DFT results

Hartree-Fock gives ZnHg2In3P3S3 in Cm (remark: doubtful: it includes the strain energy of another functional's geometry) an energy relative to the composition-weighted average of HgInPS and ZnInPS in their R3m forms of -2.859 meV atom⁻¹.